Calculated properties

| formula | symmetry | case | theory | remark | result | measured |
|---|---|---|---|---|---|---|
| Ba3 S9 Sc2 Zr1 | #164 | - | MS-PBEl | - | density of electronic states g(E) within roughly 0.4 eV on either side of the Fermi level 0.560 states/eV per atom | - |
| wurtzite Si₀.₅Ge₀.₅ | - | +2.4% shear strain between [11-20] and [0001] | DFT-PBEsol | - | calculated minimum direct energy gap 0.366 eV | - |
| Hf1 Mo4 Sc1 | #216 | at 5 GPa | r2SCAN+SOC | - | average volume per atom 17.5 Å³ per atom | - |
| PbMnF6 | R-3 | - | DFT-PBEsol | - | magnetic moment 0.38 μ_B/atom | - |
| C4 Nb1 Si2 Ta1 | #156 | - | DFT-HSE06 | - | calculated energy gap 0.00 eV | - |
| Al2 Ga2 In1 Sb5 | #44 | - | PBE0 | - | calculated energy gap 1.62 eV | - |
| As4 Ga3 In2 Sb1 | #160 | - | PET-MAD-S 1.6 (machine-learned potential) | - | bulk modulus B0 56 GPa | - |
| Cu1 Ge1 Sr1 | #194 | +1.6% biaxial strain in the (11-20) plane | DFT-HSE06 | - | wavenumber of the lowest-lying optical phonon at the Brillouin zone centre (negative if imaginary) 63.14 cm^-1 | - |
| LaPtTe | P-6m2 | - | HSE12 | - | calculated energy gap 0.00 eV | - |
| Cd1 Cl3 F1 Rb2 | #71 | - | DFT-PBEsol | - | average volume per atom 27.0 Å³ per atom | - |
| Ca1 O3 | #41 | +1.5% biaxial strain in the (001) plane | DFT-PBEsol | without LO-TO splitting | highest phonon wavenumber at q = 0 (without LO–TO splitting) 926 cm^-1 | - |
| wurtzite-stannite Ag₂ZnSiS₄ | - | - | DFT (LDA) | - | mh* (harmonic average over directions) 0.969 mₑ | - |
| PtRhB2 | F222 | - | DFT-r2SCAN | doubtful: the cell and its end members may not have kept one structure | alloy formation enthalpy from the I4/mmm parent compounds PtB and RhB -8.396 meV per atom | - |
| NbAgCo4 | F-43m | on the lattice of NbAgCu4 | PET-OMat-S (machine-learned potential) | - | wavenumber of the lowest-lying optical phonon at the Brillouin zone centre (negative if imaginary) 118.7 cm^-1 | - |
| S3 Se3 V1 Zr2 | #156 | - | LDA+SOC | - | calculated energy gap 0.00 eV | - |
| tetragonal PbTiO3 | P4mm | +3% biaxial strain in the (100) plane | DFT-PBEsol | without LO-TO splitting | highest phonon wavenumber at q = 0 (without LO–TO splitting) 716 cm^-1 | unstrained PbTiO3 (tetragonal, P4mm): highest zone-centre phonon 794 cm⁻¹ (single crystal, A1(LO3) mode, Raman) |